{"compound": "amorphous-phase In₂O₃", "system": "O atom (bonded to 4 In at 2.11 to 2.40 Å), quenched structure 4, no defects", "method": "HSE06 on r²SCAN geometries", "remark": "such values missed their lab check; a learned potential made the glass", "¹⁷O quadrupole coupling constant (C_Q) [MHz]": -2.10}
{"compound": "OH-terminated α-quartz SiO₂(0001) with 9.7 OH nm⁻² as geminal silanols", "system": "surface O atom (bonded to H and Si, and to Hf of the adsorbate; donating an H bond to O; 0.1 Å above the adsorbate-free surface's top heavy atom; one of 2 alike) beside intact adsorbed HfCl4, surface coverage 0.70 nm⁻²", "method": "HSE06 ΔSCF on r²SCAN+rVV10 geometries", "remark": "its lab check passed, but had no case like this", "O 1s XPS peak position on a binding-energy scale zeroed at the adsorbate-free surface's vacuum level and calibrated with one measured line [eV]": 538.99, "ΔE_B(O 1s) relative to the substrate line [eV]": 1.00}